Computed values

## monoclinic HfO2 (space group P21/c), F on O's site, in its lowest form at each charge
r2SCAN results
remark: not checked against measurements
relaxation volume (charge -1, Fermi level at the valence band top): 5.0 Å³
relaxation volume (charge -1, Fermi level at the conduction band bottom): 4.1 Å³
slope of the formation energy with tensile biaxial strain in the (001) plane (charge -1, Fermi level at the valence band top): -83 meV/%
slope of the formation energy with tensile strain under uniaxial stress along [100] (charge -1, Fermi level at the valence band top): -88 meV/%